First-principles data

Within RPBE, S substituting for Ni at the coincidence interface of Si-terminated NiSi2(111) with Ti-terminated TiN(111) (interfacial solute density of one atom per 0.88 nm², 7:12 surface cells in coincidence at 10.9°, TiN side strained by -2.8% and -2.8%) (remark: the same calculation in r2SCAN missed its lab check; an idealized interface, with no sites tried inside the TiN; the conductor would break within itself first) is found to have a Rice-Wang embrittlement energy per solute atom, signed negative for embrittlers and positive for cohesion enhancers, solute ending up on the NiSi2 fracture surface of -0.89 eV.
CH3F surface species on a NbSi2(10-12) slab with silicon termination was studied in detailed balance with unit sticking on r²SCAN+rVV10//rev-vdW-DF2 (remark: the same calculation in rev-vdW-DF2 missed its lab check on binding energies), where its lg(k_des/s⁻¹) at T = 200 °C equals 12.2, its lg(k_des/s⁻¹) at T = 300 °C equals 12.5 and its lg(k_des/s⁻¹) at T = 400 °C equals 12.7.